We ran r2SCAN on r2SCAN+rVV10 geometries on 2H-MoSe2 (space group P63/mmc) with F replacing 1% of the Se atoms (3.2×10²⁰ cm⁻³) (bulk layered host, neutral dopants in periodic supercell geometry, lattice held at undoped r2SCAN+rVV10 values, site sym. m, w/o SOC) (remark: not checked against measurements; another form is close in energy, and other methods may prefer it) and found that its height of the conduction valley at 0.25 of the K-to-H distance above the conduction band minimum in the pristine host is 0.179 eV, its Δ(E_valley − E_CBM) on doping for the conduction valley at fraction 0.25 from K toward H is -0.026 eV, its energy separation of the K valence valley below the VBM in the pristine host is 0.322 eV and its change on doping in the depth of the valence valley at K below the valence band edge is 0.002 eV.
When gaseous Co(CO)(NO)(CNMe) (name: carbonyl(methyl isocyanide)(nitrosyl)cobalt) is calculated with binary-encounter-Bethe (BEB) theory on G0W0 levels//ωB97X-D3(BJ) (remark: not checked against measurements; spin-contaminated), the 8 eV total electron ionisation (EI) cross-section is 0.125 Å², the 10 eV total electron ionisation (EI) cross-section is 0.779 Å², the 12 eV total electron ionisation (EI) cross-section is 1.48 Å², the 15 eV total electron ionisation (EI) cross-section is 2.64 Å², the 20 eV total electron ionisation (EI) cross-section is 5.69 Å² and the 30 eV total electron ionisation (EI) cross-section is 10.8 Å².
When a Co atom occupying a B lattice site in BN (No. 216) (M_tot = 1 μ_B at q = +1, M_tot = 2 μ_B at q = 0) is calculated with HISS (remark: such barriers missed their lab check, and real ones can be far lower), the E_b (Marcus), hole capture, q = 0 is 0.14 eV.
When interstitial O near the interface of Al2O3 on Si(001) (1.9 Å into the Si from interface 2, the lower (001) face of Si against Al2O3, bonded to 2 Si at charge 0, bonded to 2 Si at charge -2, Fermi level at the VBM of Si, against O2 molecules) is calculated with HSE06 (remark: one site in one model; not checked against measurements), the E_form(q = 0) is -3.12 eV.